DFT results

CdGaAsS (Pmm2, orthorhombic) / r2SCAN / incompressibility: 65 GPa
BeSc₂S₄ (Fd3̄m, cubic) / r2SCAN / incompressibility: 86 GPa
ordered GeSe₀.₇₅S₀.₂₅ (P1̄, triclinic) / r²SCAN+rVV10 / incompressibility: 29 GPa
La4Rh6O19 (I23) / r2SCAN / incompressibility: 129 GPa
Li₃Y₁₃O₁₀N₆ (R3m, rhombohedral) / r2SCAN / incompressibility: 127 GPa
YInTe4 (I4/mcm) / r²SCAN+rVV10 / incompressibility: 36 GPa
Nb₃TeBr₄Cl₃ (P3m1, trigonal) / r²SCAN+rVV10 / incompressibility: 25 GPa
Co₅Ga₈ (I4₁/a, tetragonal) / r2SCAN / incompressibility: 123 GPa
MgGaAsTe (Pca21) / r²SCAN+rVV10 / incompressibility: 52 GPa
Cu₃HfTa₃O₁₁ (C2/c, monoclinic) / r2SCAN / incompressibility: 206 GPa
Nd₂Te₃ (Pnma, orthorhombic) / r²SCAN+rVV10 / incompressibility: 55 GPa
ordered NiGe₀.₂₅Si₁.₇₅ (P4̄3m, cubic) / r2SCAN / incompressibility: 156 GPa
TiMoB₂C (R3m, rhombohedral) / PBEsol / incompressibility: 297 GPa
ScC (I4̄2d, tetragonal) / r2SCAN / incompressibility: 130 GPa
Pb₃BiTe₂ (I4/mmm, tetragonal) / r²SCAN+rVV10 / incompressibility: 45 GPa
Ni₁₂Cu₈Al₃B₆ (Fm3̄m, cubic) / r2SCAN / incompressibility: 210 GPa